With r²SCAN+rVV10, we obtain for one triplet O2 molecule in amorphous Y2Si2O7 (at one cell's bottleneck, centred 1.75 Å from the nearest atom of the undisturbed glass, closest contact O to O 2.23 Å, at the transition state) (remark: a learned potential made the glass; bonds of the glass change; the search can miss sites where the gas takes an electron or reacts; what the saddle joins is unconfirmed; the barrier is only a lower bound for its path; the gas is partly an ion, which semilocal DFT favours; some of the gas's spin passes to the glass; one of the path's saddles is unconfirmed, so the barrier may be too low; a lower path may be missing) a harmonic wavenumber of the guest with the glass held still (highest mode) of 1330 cm-1, a harmonic wavenumber of the guest with the glass held still (2nd highest mode) of 390 cm-1, a harmonic wavenumber of the guest with the glass held still (3rd highest mode) of 320 cm-1, a harmonic wavenumber of the guest with the glass held still (4th highest mode) of 240 cm-1 and a harmonic wavenumber of the guest with the glass held still (5th highest mode) of 160 cm-1.